Within r2SCAN+rVV10, the reaction SiCl2(g) + Cl* → SiCl3* (insertion in a surface bond) at a surface Si atom on chlorine-terminated Si(110) surface (periodic surface cell, 1.25 nm²) (remark: includes the strain of a crowded layer) is found to have a d(Si–Si) at the TS (bond formed) of 2.52 angstrom, a transition-state interatomic distance of the Si–Cl bond made in the reaction of 2.18 angstrom, a R(Si-Cl) in the transition-state geometry, bond broken of 2.47 angstrom and a lower bound on the imaginary mode frequency at the first-order saddle point of 157 1/cm.